Computed values

Compound; Space group; Case; Functional; Remark; Density of states at the Fermi level [states/(eV atom)]
NiSi (nickel monosilicide); Pnma; randomly placed Ti atoms on Ni sites, c = 12.0/100 per lattice site, or 24% relative to Ni sites only; DFT-PBEsol; "the lattice partly rebuilt itself on relaxing; a cell changed shape, which a film might not allow"; 0.46